Crystal & System & Theory & Remark & Result \\
\hline
Ru(0001) (clean surface) & surface Ru atom (bonded to 9 Ru, and to O of the adsorbate; level with the adsorbate-free surface's top heavy atom; one of 2 alike) beside intact adsorbed hexafluoroacetylacetone (enol), adsorption density 0.99 nm⁻² & RPBE ΔSCF on r2SCAN+rVV10 geometries & its lab check passed, but had no case like this & Ru 3d5/2 binding energy (referenced to the Fermi level, calibrated to one measured line) 279.73 eV; Ru 3d5/2 core-level shift with respect to the substrate line -0.27 eV \\
bare RuAl(110) surface & surface Ru atom (bonded to 6 Al and 4 Ru, and to C and S of the adsorbate; level with the adsorbate-free surface's top heavy atom) beside intact adsorbed COS, adsorption density 1.00 nm⁻² & RPBE ΔSCF on r2SCAN+rVV10 geometries & its lab check passed, but had no case like this; its calibration, in a metal, may not carry over; at best metastable, as a reacted form is lower & Ru 3d5/2 binding energy (referenced to the Fermi level, calibrated to one measured line) 278.97 eV \\